r2SCAN meta-GGA predicts that LiCuMgSiS4 [I-4] has a bulk elastic modulus of 60 GPa.
r2SCAN meta-GGA gives NaZnAlN2 [No. 10] a volume of 11.8 Å^3/atom.
HSE06 hybrid DFT gives SrZrNSF [No. 38] a calculated band gap E_g of 2.53 eV.
r2SCAN+U+rVV10 gives AuCr2SbO4 [No. 146] a volume of 13.5 Å^3/atom.
r2SCAN+U predicts that a Mn4B6O12Te(310) slab [No. 217] (remark: may be polar) has a surface energy of 0.97 J/m2.
r2SCAN meta-GGA gives NaAgBiSnO6 [C2] a calculated smallest direct gap of 0.55 eV.
r2SCAN meta-GGA predicts that Al3Si [No. 51] has a calculated band gap E_g of 0.00 eV.
r2SCAN meta-GGA gives PbOs2O6 [No. 162] a bulk elastic modulus of 103 GPa.